First-principles data

Calculations on LaAu4In2 (space group I4/mmm) with DFT (r2SCAN) yield a Fermi-level density of states g(EF) in the presence of SOC of 0.29 per eV per atom. With DFT (r2SCAN), we obtain for La2Ir4ZnAs3 (space group P-4m2) a Fermi-level density of states g(EF) in the presence of SOC of 0.44 per eV per atom. With DFT (r2SCAN), we obtain for Ba4Sn5Ge2 (space group P2/m) a Fermi-level density of states g(EF) in the presence of SOC of 0.51 per eV per atom. Calculations on CaAuInGa (space group Cmc2_1) with DFT (r2SCAN) yield a Fermi-level density of states g(EF) in the presence of SOC of 0.27 per eV per atom. Calculations on HfRu6Ga5 (space group Cmmm) with DFT (r2SCAN) yield a Fermi-level density of states g(EF) in the presence of SOC of 0.77 per eV per atom. With DFT (r2SCAN), we obtain for UPb3 (space group Pm-3m) a Fermi-level density of states g(EF) in the presence of SOC of 0.65 per eV per atom. Calculations on CaIn2Bi3 (space group C2/c) with r2SCAN+rVV10 yield a Fermi-level density of states g(EF) in the presence of SOC of 0.44 per eV per atom. With DFT (r2SCAN), we obtain for TiPt9Ga2 (space group P4/mmm) a Fermi-level density of states g(EF) in the presence of SOC of 0.55 per eV per atom. With DFT (r2SCAN), we obtain for Ac4RhIr2 (space group C2/m) a Fermi-level density of states g(EF) in the presence of SOC of 0.52 per eV per atom. With DFT (r2SCAN), we obtain for MgIr4Zn2Ge (space group P4/mmm) a Fermi-level density of states g(EF) in the presence of SOC of 0.25 per eV per atom. Calculations on Y4AsPTe2 (space group P2/m) with r2SCAN+rVV10 yield a Fermi-level density of states g(EF) in the presence of SOC of 0.38 per eV per atom. Calculations on Sc3Pt2Au3 (space group P-62m) with DFT (r2SCAN) yield a Fermi-level density of states g(EF) in the presence of SOC of 0.66 per eV per atom. With r2SCAN+rVV10, we obtain for AuIn2Se4 (space group I-4) a Fermi-level density of states g(EF) in the presence of SOC of 0.77 per eV per atom. With r2SCAN+rVV10, we obtain for Ba2CaPd3Bi4 (space group P-4m2) a Fermi-level density of states g(EF) in the presence of SOC of 0.42 per eV per atom. Calculations on PaIr3 (space group Pm-3m) with DFT (r2SCAN) yield a Fermi-level density of states g(EF) in the presence of SOC of 0.41 per eV per atom. Calculations on Tl9InTe6 (space group I4/m) with r2SCAN+rVV10 yield a Fermi-level density of states g(EF) in the presence of SOC of 0.03 per eV per atom.